DFT results

[HSE06 ΔSCF on r2SCAN+rVV10 geometries] clean amorphous InGaZnO4, C atom (in C2H3O2; bonded to 3 H and C) of reacted acetic acid (split into C2H3O2 (on In and Zn) and H (on O)), adsorbed at a surface density of 0.86 × 10¹⁴ per cm² (remark: its lab check passed, but had no case like this; one small patch, and a learned potential made the glass; other products may be lower): C 1s XPS peak position on a binding-energy scale zeroed at the adsorbate-free surface's vacuum level and calibrated with one measured line = 291.29 eV
[a collision-limit estimate on ωB97M-V//PBE0-D3(BJ)] gas-phase reaction ReCp(CO)2(thf) → ReCp(CO)(thf) + CO, thf: tetrahydrofuran (remark: not checked against measurements): upper limit of log10 k∞ (k∞ in s⁻¹) at 200 °C = -8.5, upper limit of log10 k∞ (k∞ in s⁻¹) at 300 °C = -3.8, upper limit of log10 k∞ (k∞ in s⁻¹) at 400 °C = -0.6
[RPBE on r2SCAN+rVV10 geometries] single Sn atom on free-standing monolayer 1H-WS2 with a V_WS3 vacancy complex (one W and three neighbouring S, cut from the upper face) (remark: not checked against measurements; leaving the opening costs more): through-layer migration barrier for an atom landing on the upper face, relative to its landing site = 0.84 eV, permeation barrier through the sheet from the lower side, relative to the adsorption site where the atom lands = 1.01 eV
[r2SCAN+rVV10] clean (110) surface of InP, reaction AsH3(g) → AsH2* + H* (dissociative adsorption; AsH2 goes to the In atom and H to the P atom) at two top atoms that surface each other across a trough (bare In and bare P), computational cell spanning 1.47 nm^2 (remark: charges from the smooth valence density): net charge on the reacting In atom from Bader analysis of the transition state = 0.87 e, net charge on the reacting P atom from Bader analysis of the transition state = -0.75 e, net charge on the reacting As atom from Bader analysis of the transition state = 0.29 e, net charge on the reacting H atom from Bader analysis of the transition state = 0.05 e
[RPBE//PBE0-D3(BJ)] gas-phase reaction SiH2Br2 → SiBr2 + H2 (remark: the same calculation in ωB97M-V missed its lab check on main-group barriers): activation enthalpy at 298 K (one step) = 255.8 kJ mol⁻¹
[detailed balance with unit sticking on optB88-vdW//rev-vdW-DF2] SiClI3* on Si-terminated Mo5Si3(110) (remark: the same calculation in rev-vdW-DF2 missed its lab check on binding energies; some starts fell apart, so it may be short-lived): log10 of the thermal desorption rate constant k_des in s⁻¹ at 200 °C = -7.9, log10 of the thermal desorption rate constant k_des in s⁻¹ at 300 °C = -3.5, log10 of the thermal desorption rate constant k_des in s⁻¹ at 400 °C = -0.4
[HSE06-D3(BJ)//r2SCAN+rVV10] amorphous Al2O3 film surface with an areal OH density of 7.2/nm², reaction Mo(CO)6 → Mo(CO)5* + CO at a full inhibitor layer of butanoic acid (bound by nPrCOOH + OH* → C4H7O2* + H2O; 4.5 per nm²), 1.11 nm² periodic slab model (remark: not checked against measurements; a surface atom is drawn up, over an unknown barrier; from a constrained structure, not a true saddle; one patch of a glass that a learned potential made; the slab has a lower form): transition-state energy referenced to the reactants at infinite separation = 4.87 eV, activation energy E_a referenced to the adsorbed state = 5.38 eV
[r2SCAN+rVV10] polar orthorhombic Hf0.25Zr0.75O2 (space group 29) with cation-site Gd at 12.5% and compensating O vacancies on 3.12% of the O sublattice, at zero stress, single quasirandom Zr21Hf7Gd4O62 supercell without domain walls, tensor axes: 1 long axis, 3 along P (P = 0 in fluorite) (remark: not checked against measurements; the polar phase is strongly distorted; a more distorted form of the stress-free polar phase is lower; linear only in small strains): elastic constant C11 = 306 GPa, elastic constant C22 = 387 GPa, elastic constant C33 = 369 GPa, elastic constant C23 = 125 GPa, elastic constant C13 = 85 GPa, elastic constant C12 = 110 GPa